Simulation summary

## amorphous InGaZnO_x (In/Ga/Zn molar ratio 1/3/2), Zn atom (bonded to 4 O; 3.43 Å from the defect) at an O vacancy (charge +2; the missing O was bonded to 1 In, 1 Ga and 1 Zn; nearest metals In at 2.4 Å, Zn at 2.4 Å, Ga at 3.2 Å, Ga at 3.3 Å and In at 3.4 Å)
DFT-r2SCAN results
remark: not checked against measurements; a learned potential made the glass; includes a lasting rearrangement of the glass; without the cell's charged background, about 0.2 eV higher per unit of positive charge; with the core hole its sign may differ
initial-state Zn 1s binding energy relative to the average for zinc in the defect-free film: 0.26 eV
Zn 1s binding energy shift without final-state effects, relative to the same atom in the absence of the defect: 0.45 eV

## a-Ga-Zn-O (cation ratio Ga:Zn = 1:1), Zn atom (bonded to 4 O; 3.34 Å from the defect) at interstitial H (charge -1; as H on metal; nearest metals Ga at 1.6 Å, Zn at 2.4 Å, Ga at 3.0 Å, Ga at 3.2 Å and Zn at 3.3 Å)
DFT-r2SCAN results
remark: not checked against measurements; a learned potential made the glass; usually not the lowest form at this charge; without the cell's charged background, about 0.2 eV higher per unit of positive charge; with the core hole its sign may differ
initial-state Zn 1s binding energy relative to the average for zinc in the defect-free film: -0.49 eV
Zn 1s binding energy shift without final-state effects, relative to the same atom in the absence of the defect: -0.02 eV